Relaxed structures from a DFT study of randomly placed Si atoms on Al sites in IrAl (Pm-3m); 6.1 per 100 lattice sites, or 12% of the Al sites

They can include metastable forms, forms that only their symmetry keeps from distorting, and reference structures, such as a clean host or a free molecule. Many lattices were held, and may come from another functional. Learned potentials proposed many of the starting structures, and made any amorphous part.

A periodic cell (93 Al, 106 Ir and 13 Si atoms), relaxed in PBEsol with the lattice free:
212
Lattice="-0.0027 -12.6421 5.816 2.9133 -6.3274 -11.6462 14.5534 3.1637 2.9082" pbc="T T T"
Si 4.382 -7.899 -10.195
Ir 5.825 -9.492 -8.773
Ir 2.951 -9.388 -8.761
Ir 5.8 -6.365 -8.762
Ir 2.917 -6.308 -8.781
Ir 8.727 -6.305 -8.739
Ir 11.631 -6.316 -8.749
Si 4.337 -14.239 -7.287
Al 4.359 -11.036 -7.294
Al 10.199 -11.044 -7.283
Al 4.386 -7.883 -7.251
Al 7.296 -7.898 -7.273
Al 10.163 -7.894 -7.276
Al 13.103 -7.89 -7.28
Al 4.379 -4.747 -7.298
Al 7.275 -4.724 -7.338
Al 10.184 -4.727 -7.289
Al 13.101 -4.748 -7.277
Al 15.981 -4.746 -7.285
Al 7.257 -11.084 -7.248
Ir 2.942 -12.687 -5.856
Ir 11.629 -12.678 -5.854
Ir 14.573 -3.121 -5.851
Ir 2.913 -18.945 -5.8
Ir 2.913 -15.828 -5.837
Ir 5.823 -15.699 -5.845
Ir 5.817 -12.717 -5.831
Ir 8.736 -12.72 -5.828
Ir 2.916 -9.462 -5.831
Ir 5.827 -9.475 -5.834
Ir 8.731 -9.504 -5.828
Ir 11.645 -9.464 -5.827
Ir 14.572 -9.463 -5.832
Ir 2.911 -6.333 -5.827
Ir 5.85 -6.254 -5.817
Ir 11.635 -6.32 -5.826
Ir 14.565 -6.315 -5.829
Ir 8.713 -6.239 -5.807
Ir 2.909 -3.193 -5.835
Ir 5.857 -3.187 -5.797
Ir 11.649 -3.159 -5.824
Ir 8.694 -3.145 -5.784
Al 4.421 -17.361 -4.39
Al 7.273 -17.39 -4.41
Si 7.278 -14.202 -4.363
Al 13.101 -14.231 -4.387
Al 4.371 -11.06 -4.384
Al 7.261 -11.059 -4.381
Al 10.191 -11.072 -4.422
Al 13.11 -11.052 -4.385
Al 15.977 -11.077 -4.372
Al 4.389 -7.892 -4.369
Al 7.305 -7.926 -4.363
Al 10.162 -7.906 -4.357
Al 13.091 -7.903 -4.368
Al 16.039 -7.887 -4.389
Al 1.439 -4.767 -4.355
Al 4.331 -4.758 -4.375
Si 7.294 -4.763 -4.37
Al 10.228 -4.72 -4.354
Al 13.095 -4.744 -4.364
Al 15.999 -4.73 -4.373
Al 10.222 -1.569 -4.407
Al 13.097 -1.564 -4.369
Al 4.305 -14.232 -4.343
Al 10.244 -14.215 -4.346
Al 16.002 -1.604 -4.341
Ir 5.836 -15.753 -2.953
Ir 8.708 -15.732 -2.956
Ir 5.868 -3.215 -2.953
Ir 2.881 -15.879 -2.948
Ir 11.645 -15.813 -2.934
Ir 14.576 -15.769 -2.912
Ir 5.839 -12.694 -2.938
Ir 8.735 -12.652 -2.915
Ir 14.583 -12.696 -2.901
Ir 2.919 -12.626 -2.911
Ir 11.631 -12.588 -2.906
Ir 8.755 -9.589 -2.885
Ir 2.922 -9.476 -2.903
Ir 5.831 -9.478 -2.905
Ir 11.622 -9.541 -2.896
Ir 14.562 -9.465 -2.922
Ir 2.908 -6.347 -2.896
Ir 5.853 -6.266 -2.93
Ir 11.633 -6.336 -2.913
Ir 14.548 -6.325 -2.917
Ir 8.714 -6.243 -2.936
Ir 2.909 -3.203 -2.9
Ir 14.537 -3.174 -2.916
Ir 8.716 -3.09 -2.936
Ir 11.618 -3.087 -2.894
Al 4.333 -14.244 -1.457
Al 7.274 -14.234 -1.459
Al 10.198 -14.245 -1.464
Al 13.062 -14.215 -1.469
Si 16.01 -14.233 -1.471
Al 1.465 -11.057 -1.487
Si 10.182 -11.077 -1.467
Al 13.155 -11.059 -1.468
Al 16.007 -11.034 -1.459
Al 4.378 -7.892 -1.485
Al 7.306 -7.896 -1.483
Al 10.17 -7.899 -1.47
Al 13.077 -7.916 -1.462
Al 16.019 -7.891 -1.477
Al 4.356 -4.76 -1.474
Al 15.996 -4.755 -1.456
Al 10.205 -4.741 -1.453
Al 13.077 -4.746 -1.453
Al 1.469 -1.574 -1.49
Al 4.356 -1.627 -1.453
Si 10.194 -1.603 -1.454
Al 4.389 -11.066 -1.444
Al 7.213 -11.089 -1.443
Al 1.447 -7.931 -1.448
Al 1.438 -4.76 -1.435
Al 7.304 -4.73 -1.427
Al 7.23 -1.61 -1.413
Al 13.133 -1.567 -1.447
Ir 8.761 0.017 -0.063
Ir 5.832 -12.742 0.018
Ir 8.721 -12.666 -0.005
Ir 14.57 -12.682 -0.027
Ir 2.898 -12.593 0.023
Ir 11.617 -12.59 -0.03
Ir 8.735 -9.574 -0.02
Ir 11.611 -9.555 -0.018
Ir 14.55 -9.471 0.001
Ir 5.804 -9.405 0.024
Ir 5.787 -6.308 0.035
Ir 8.734 -6.309 -0.008
Ir 11.632 -6.34 0
Ir 14.542 -6.339 0.005
Ir 2.913 -3.197 0.041
Ir 5.8 -3.246 0.019
Ir 14.544 -3.186 0.009
Ir 8.751 -3.084 -0.029
Ir 11.622 -3.083 -0.022
Ir 2.893 -0.068 0.012
Ir 5.811 -0.005 -0.017
Ir 11.602 0.015 -0.044
Ir 14.552 0.011 0.011
Ir 2.923 -9.491 0.053
Ir 2.955 -6.334 0.054
Al 4.31 -14.265 1.45
Al 1.465 -14.247 1.449
Si 7.274 -14.214 1.445
Al 16.014 -11.055 1.446
Al 1.424 -7.902 1.419
Si 4.36 -7.915 1.426
Al 7.333 -7.884 1.402
Al 10.187 -7.928 1.435
Al 13.066 -7.925 1.445
Al 10.199 -4.72 1.445
Si 1.477 -11.068 1.458
Al 4.44 -11.078 1.48
Al 7.231 -11.051 1.475
Al 10.149 -11.088 1.47
Al 13.115 -11.067 1.451
Al 1.407 -4.768 1.47
Al 13.087 -4.754 1.45
Si 4.339 -4.724 1.471
Al 7.328 -4.741 1.456
Al 4.405 -1.576 1.461
Al 7.256 -1.577 1.465
Al 10.187 -1.551 1.48
Al 13.117 -1.562 1.466
Al 10.18 1.576 1.479
Al 13.107 1.593 1.451
Ir 5.834 -12.775 2.881
Ir 8.73 -12.724 2.914
Ir 2.906 -12.591 2.891
Ir 11.587 -12.633 2.941
Ir 14.544 -12.634 2.898
Ir 11.608 -9.558 2.924
Ir 8.714 -9.495 2.94
Ir 2.909 -9.429 2.899
Ir 14.568 -9.443 2.925
Ir 5.833 -9.302 2.909
Ir 0.031 -6.402 2.938
Ir 2.925 -6.361 2.895
Ir 8.704 -6.35 2.924
Ir 14.577 -6.405 2.94
Ir 5.791 -6.308 2.884
Ir 11.636 -6.324 2.902
Ir 5.79 -3.243 2.892
Ir 14.554 -3.184 2.913
Ir 8.726 -3.135 2.899
Ir 11.652 -3.137 2.9
Ir 11.655 0.015 2.898
Ir 14.593 0.086 2.928
Al 7.202 -11.084 4.322
Al 4.354 -7.866 4.346
Al 1.498 -11.077 4.404
Al 13.138 -11.061 4.363
Al 4.387 -11.04 4.351
Si 10.157 -11.046 4.357
Si 7.31 -7.876 4.358
Al 10.215 -7.889 4.353
Al 13.049 -7.914 4.358
Al 13.091 -4.753 4.354
Al 10.189 -4.716 4.355
Al 13.128 -1.566 4.37
Ir 11.615 -9.55 5.798
Ir 8.718 -9.499 5.766
Ir 5.818 -9.365 5.803
Ir 14.58 -9.423 5.798
Ir 14.61 -6.356 5.825
Ir 11.644 -6.317 5.82
Al 7.252 -11.052 7.247
Al 13.093 -7.91 7.237

A periodic cell (93 Al, 106 Ir and 13 Si atoms), relaxed in PBEsol with the lattice free:
212
Lattice="-2.9154 12.6601 5.8216 2.9171 -6.3298 11.646 14.5501 3.1561 0.0044" pbc="T T T"
Al 10.178 4.758 1.446
Al 1.451 1.543 1.452
Al 4.371 1.561 1.461
Al 7.249 1.568 1.454
Si 10.186 1.576 1.458
Al 7.293 4.722 1.457
Al 13.078 4.728 1.454
Ir 2.913 0.003 2.92
Ir 5.832 -0.002 2.925
Ir 5.829 3.14 2.919
Ir 8.747 3.116 2.9
Ir 11.608 3.117 2.895
Ir 0.019 3.177 2.89
Ir 2.892 3.162 2.89
Ir 14.542 3.173 2.925
Ir 2.886 6.242 2.872
Ir 0.022 6.266 2.873
Ir 5.809 6.324 2.899
Ir 8.724 6.326 2.912
Ir 11.637 6.309 2.92
Al 13.096 1.613 4.343
Al -1.446 7.903 4.348
Al 1.452 7.896 4.328
Al 4.346 7.896 4.335
Al 10.184 7.913 4.329
Al 1.453 -1.568 4.365
Al 4.367 -1.575 4.378
Al 1.451 1.581 4.381
Al 4.377 1.581 4.39
Al 7.277 1.578 4.402
Al 10.173 1.586 4.415
Al 1.454 4.733 4.406
Al 4.372 4.737 4.378
Al 10.178 4.745 4.375
Al 13.077 4.743 4.381
Al 7.281 4.754 4.373
Al 7.264 7.911 4.35
Al 13.098 7.902 4.377
Al 7.278 11.055 4.409
Al 10.187 11.067 4.377
Ir 2.918 0.021 5.843
Ir 11.674 0.031 5.828
Ir 14.509 0.032 5.841
Ir -0.005 3.156 5.826
Ir 2.913 3.156 5.839
Ir 5.827 3.173 5.844
Ir 8.728 3.182 5.839
Ir -0.006 6.343 5.812
Ir 2.906 6.333 5.82
Ir 5.823 6.35 5.827
Ir 8.753 9.449 5.846
Ir -0.008 9.492 5.804
Ir 2.908 9.477 5.806
Ir 5.818 9.488 5.815
Ir 11.618 9.455 5.848
Ir 2.918 12.639 5.81
Ir -0.005 12.653 5.806
Ir 5.837 12.67 5.832
Ir 8.701 12.696 5.843
Ir 11.634 12.654 5.825
Ir 5.848 -0.042 5.867
Ir 8.72 -0.046 5.857
Ir 11.656 3.123 5.863
Ir 14.527 3.133 5.861
Ir 8.749 6.395 5.852
Ir 11.615 6.378 5.858
Al 1.483 -1.571 7.248
Si 7.279 -1.566 7.238
Al 10.181 4.746 7.25
Al 10.178 11.103 7.248
Al 4.343 -1.585 7.279
Al 10.232 -1.582 7.296
Al 1.458 1.589 7.311
Al 4.385 1.58 7.326
Al 7.268 1.611 7.326
Al 10.121 1.582 7.309
Si 13.088 1.602 7.282
Al 1.453 4.753 7.285
Al 4.369 4.759 7.252
Al 7.278 4.78 7.279
Al 13.093 4.774 7.291
Al 1.449 7.92 7.274
Al 4.356 7.92 7.278
Al 7.248 7.928 7.294
Si 10.193 7.929 7.293
Al 13.123 7.917 7.296
Al -1.464 11.073 7.282
Al 1.45 11.071 7.275
Al 4.369 11.075 7.274
Al 7.278 11.053 7.276
Al 13.087 11.074 7.274
Al 10.212 14.236 7.282
Ir 8.691 -3.169 8.717
Ir 5.889 -3.147 8.72
Ir 8.685 -0.141 8.739
Ir 11.66 0.079 8.707
Ir 14.549 0.094 8.74
Ir 14.546 3.085 8.742
Ir 0.001 3.17 8.744
Ir 11.633 3.18 8.747
Ir -0.005 6.354 8.733
Ir 8.767 6.393 8.738
Ir -0.011 9.511 8.736
Ir 2.905 9.506 8.742
Ir 5.831 9.512 8.748
Ir 8.771 9.526 8.75
Ir 11.6 9.486 8.735
Ir 5.849 12.708 8.719
Ir 8.724 12.661 8.743
Ir 2.89 -3.144 8.758
Ir 5.863 -0.11 8.754
Ir 2.893 -0.036 8.775
Ir 2.939 3.212 8.774
Ir 5.807 3.218 8.777
Ir 8.748 3.232 8.771
Ir 2.931 6.315 8.764
Ir 5.81 6.33 8.769
Ir 11.601 6.333 8.752
Ir 11.605 12.607 8.777
Si 10.192 4.745 10.131
Si 4.361 4.784 10.145
Al 4.367 -4.76 10.18
Al 4.368 -1.638 10.157
Si 7.3 -1.636 10.227
Al 10.247 -1.609 10.186
Al 13.104 -1.591 10.189
Al 15.991 -1.623 10.193
Al 4.382 1.539 10.236
Al 10.138 1.55 10.189
Al 1.503 1.611 10.221
Al 7.245 1.597 10.21
Al 13.046 1.6 10.232
Si 16.005 1.559 10.194
Al 13.149 4.732 10.184
Al 1.414 4.779 10.193
Al 7.277 4.781 10.178
Al 1.459 7.923 10.191
Al 7.299 7.926 10.214
Al 13.073 7.912 10.217
Al 4.368 7.956 10.168
Al 4.367 11.082 10.166
Al 7.252 11.097 10.194
Si 10.176 11.105 10.197
Al 13.115 11.088 10.191
Al 10.192 7.918 10.254
Ir 2.917 -3.157 11.644
Ir 5.829 -3.176 11.636
Ir 8.727 -3.162 11.613
Ir 17.46 -3.173 11.645
Ir 2.922 -0.16 11.644
Ir 5.822 -0.182 11.64
Ir 8.7 -0.064 11.61
Ir 11.638 -0.005 11.632
Ir 14.572 0.023 11.618
Ir 14.587 3.104 11.623
Ir 8.748 3.213 11.64
Ir 11.589 3.236 11.64
Ir 2.958 3.322 11.641
Ir 5.768 3.318 11.638
Ir 8.785 6.208 11.638
Ir 11.609 6.206 11.644
Ir 14.558 6.324 11.648
Ir -0.008 6.358 11.646
Ir 8.743 9.575 11.625
Ir 11.613 9.586 11.618
Ir 11.665 -3.245 11.66
Ir 14.528 -3.22 11.662
Ir 2.976 6.342 11.663
Ir 5.786 6.352 11.662
Ir 0.002 9.504 11.653
Ir 2.951 9.481 11.702
Ir 5.798 9.479 11.699
Al 4.375 1.554 13.044
Si 4.367 -1.636 13.118
Al 7.324 -1.629 13.139
Al 10.169 1.543 13.079
Al 15.977 1.544 13.141
Al 1.512 1.576 13.066
Al 7.239 1.563 13.056
Al 13.08 1.582 13.1
Al 7.265 4.743 13.101
Si 10.187 4.713 13.145
Al 13.156 4.721 13.091
Al 1.42 4.766 13.101
Al 1.429 7.919 13.107
Si 4.376 7.916 13.104
Al 7.338 7.898 13.079
Al 10.2 7.918 13.07
Al 13.071 7.894 13.084
Al 13.078 11.092 13.119
Si 4.361 4.733 13.157
Al 10.187 11.082 13.154
Ir 2.935 3.19 14.517
Ir 5.807 3.18 14.518
Ir 8.738 3.17 14.522
Ir 11.622 3.189 14.532
Ir 0.004 6.333 14.549
Ir 5.795 6.348 14.502
Ir 8.748 6.255 14.521
Ir 11.625 6.251 14.527
Ir 2.955 6.353 14.502
Ir 11.64 9.479 14.549
Ir 14.561 3.162 14.554
Ir 14.561 6.303 14.553
Ir 8.725 9.466 14.553
Al 1.456 4.745 15.996
Al 4.37 4.737 16.025
Al 7.276 4.731 16.008
Al 4.375 7.872 16.033
Al 7.284 7.883 15.994
Al 10.19 7.881 15.959
Al 13.098 7.889 15.992

A periodic cell (93 Al, 106 Ir and 13 Si atoms), relaxed in PBEsol with the lattice free:
212
Lattice="0.0024 -5.8184 12.6561 -8.7311 8.7298 6.3278 -11.6469 -8.7318 -3.1681" pbc="T T T"
Al -13.143 -7.387 -1.585
Al -10.263 -7.306 -1.562
Ir -8.719 -5.842 -0.06
Ir -5.801 -2.894 -0.128
Ir -11.699 -5.826 -0.021
Ir -8.702 -2.897 -0.031
Ir -11.714 -8.723 0.105
Ir -14.542 -5.869 0.061
Al -10.147 -7.267 1.572
Si -13.047 -7.223 1.604
Al -10.176 -4.37 1.567
Al -16.015 -4.33 1.588
Al -13.097 -4.333 1.611
Al -7.243 -4.346 1.556
Al -4.354 -4.301 1.584
Al -13.105 -1.46 1.584
Al -10.168 -1.47 1.571
Al -7.203 -1.452 1.599
Al -4.333 -1.443 1.584
Al -1.524 -1.44 1.564
Al -4.348 1.363 1.579
Ir -11.695 -8.73 3.099
Ir -14.556 -5.885 3.08
Ir -11.664 -5.851 3.128
Ir -8.737 -5.811 3.148
Ir -5.82 -5.795 3.133
Ir -8.71 -2.911 3.144
Ir -11.638 0.006 3.142
Ir -8.705 0.005 3.146
Ir -8.744 2.934 3.09
Ir -8.75 -8.727 3.155
Ir -17.49 -2.911 3.164
Ir -14.56 -2.917 3.174
Ir -11.632 -2.917 3.161
Ir -5.786 -2.874 3.228
Ir -17.486 0.039 3.159
Ir -14.587 0.029 3.206
Ir -5.797 2.869 3.221
Ir -2.914 -2.831 3.319
Ir -5.752 -0.001 3.299
Ir -2.911 0.013 3.458
Al -10.193 -10.188 4.747
Al -10.192 -7.277 4.749
Al -7.274 -7.261 4.73
Al -16.009 -4.382 4.745
Al -10.178 -4.372 4.75
Al -4.371 -4.417 4.744
Al -16.028 -1.486 4.734
Al -13.088 -1.464 4.745
Al -10.176 -1.456 4.741
Al -18.979 -1.437 4.742
Si -16.029 1.442 4.733
Al -13.057 1.429 4.726
Al -10.173 1.466 4.728
Si -13.085 4.321 4.716
Al -10.133 4.374 4.728
Al -7.302 4.37 4.737
Al -13.079 -10.17 4.771
Al -13.094 -7.28 4.78
Al -13.092 -4.384 4.753
Al -7.273 -4.374 4.751
Al -7.315 -1.462 4.766
Si -4.42 -1.507 4.805
Si -1.415 -1.496 4.792
Al -7.328 1.465 4.756
Si -4.412 1.502 4.784
Ir -11.71 5.83 6.128
Ir -14.554 2.925 6.228
Ir -14.551 -8.744 6.336
Ir -11.637 -8.745 6.348
Ir -8.731 -8.74 6.332
Ir -14.552 -5.824 6.334
Ir -8.724 -5.825 6.344
Ir -17.487 -2.899 6.302
Ir -14.558 -2.906 6.32
Ir -11.635 -2.906 6.323
Ir -8.718 -2.91 6.34
Ir -2.926 -2.888 6.316
Ir -0.023 -2.882 6.284
Ir -17.466 0.026 6.259
Ir -14.586 0.037 6.268
Ir -11.64 0.02 6.309
Ir -8.725 0.011 6.342
Ir -5.773 -0.004 6.293
Ir -2.906 -0.013 6.292
Ir -8.738 2.929 6.337
Ir -5.803 2.888 6.309
Ir -11.666 2.961 6.251
Ir -8.762 5.837 6.342
Ir -11.621 -11.678 6.385
Ir -11.637 -5.828 6.35
Ir -5.796 -5.79 6.4
Ir -5.776 -2.914 6.365
Al -13.12 -10.205 7.9
Al -10.192 -10.157 7.938
Al -16.002 -7.286 7.918
Al -13.1 -7.291 7.936
Al -10.184 -7.282 7.929
Al -7.278 -7.297 7.889
Al -4.428 -7.328 7.882
Al -16.015 -4.364 7.898
Al -13.098 -4.367 7.912
Al -10.187 -4.37 7.919
Al -7.318 -4.377 7.923
Si -4.38 -4.361 7.905
Al -1.4 -4.309 7.897
Al -18.877 -1.447 7.896
Al -16.012 -1.443 7.888
Al -13.1 -1.443 7.889
Al -10.189 -1.448 7.909
Al -7.279 -1.445 7.915
Al -4.358 -1.407 7.932
Al -16.005 1.47 7.916
Al -13.1 1.488 7.877
Al -10.199 1.48 7.902
Al -7.276 1.461 7.918
Al -4.356 1.457 7.947
Al -10.236 4.418 7.912
Al -7.3 4.379 7.919
Ir -2.928 -5.842 9.399
Ir -5.791 -2.947 9.426
Ir -2.927 -2.949 9.394
Ir -14.554 0.016 9.449
Ir -11.648 -11.652 9.516
Ir -8.734 -11.68 9.494
Ir -8.694 -8.719 9.533
Ir -17.472 -5.823 9.478
Ir -14.561 -5.831 9.502
Ir -11.633 -5.827 9.508
Ir -5.792 -5.848 9.499
Ir -17.477 -2.908 9.472
Ir -14.56 -2.907 9.467
Ir -11.641 -2.906 9.486
Ir -8.722 -2.915 9.501
Ir -11.65 0.021 9.475
Ir -8.729 0.005 9.501
Ir -5.82 -0.011 9.502
Ir -11.65 2.94 9.479
Ir -8.743 2.93 9.495
Ir -5.827 2.913 9.483
Ir -8.779 5.864 9.538
Ir -14.535 -8.778 9.559
Ir -11.66 -8.769 9.56
Ir -5.777 -8.709 9.62
Ir -8.694 -5.852 9.551
Si -4.311 -7.229 10.999
Al -18.903 -4.351 11.043
Al -1.499 -4.34 11.048
Al -10.193 -1.441 11.047
Al -10.205 1.456 11.05
Si -13.103 -10.212 11.089
Al -10.17 -10.2 11.076
Al -7.309 -10.192 11.068
Al -16.021 -7.27 11.079
Al -10.216 -7.275 11.086
Si -7.314 -7.274 11.072
Al -13.107 -7.247 11.081
Al -16.028 -4.362 11.071
Al -13.102 -4.353 11.067
Al -10.188 -4.35 11.081
Al -7.26 -4.319 11.064
Al -4.343 -4.301 11.072
Al -16.022 -1.458 11.052
Al -7.269 -1.459 11.079
Al -4.343 -1.477 11.085
Al -13.091 -1.441 11.052
Al -13.094 1.465 11.067
Al -7.283 1.455 11.074
Al -10.198 4.315 11.091
Al -7.277 4.365 11.061
Ir -5.8 -5.885 12.492
Ir -2.926 -5.855 12.52
Ir -14.536 -8.772 12.622
Ir -11.656 -8.764 12.623
Ir -8.684 -5.839 12.616
Ir -14.558 -2.905 12.631
Ir -14.553 0.003 12.613
Ir -17.506 -5.803 12.721
Ir -14.562 -5.83 12.663
Ir -11.637 -5.82 12.663
Ir -17.494 -2.93 12.717
Ir -11.623 -2.882 12.695
Ir -8.736 -2.895 12.687
Ir -5.803 -2.937 12.672
Ir -8.764 0.002 12.702
Ir -5.814 -0.013 12.653
Ir -8.756 2.891 12.691
Ir -2.875 -2.915 12.769
Ir -11.595 0.009 12.751
Ir -11.645 2.919 12.768
Al -16.012 -7.277 14.245
Si -18.93 -4.36 14.241
Al -15.977 -4.357 14.216
Al -13.111 -4.359 14.234
Al -10.169 -4.406 14.223
Al -7.215 -4.414 14.233
Al -13.162 -1.452 14.205
Si -10.186 -1.503 14.207
Al -7.225 -1.472 14.227
Al -16.001 -1.447 14.239
Si -10.175 1.495 14.218
Al -7.225 1.466 14.227
Al -4.389 -1.486 14.267
Ir -8.789 0 15.666
Ir -11.645 -2.849 15.788
Ir -11.64 0.006 15.752
Ir -5.831 -0.007 15.827
Ir -8.743 2.901 15.776
Ir -14.555 -2.896 15.888
Al -10.139 1.441 17.355
Al -7.296 1.411 17.386
Ir -8.72 2.94 18.883
